formula, space group, case, method, substitution energy [eV]
rhombohedral GaFe, No. 166, "Li substituting for Fe (Li_Fe) (site 1 of 3), 1/13 substitution", MACE-MPA-0 (machine-learned potential), 0.21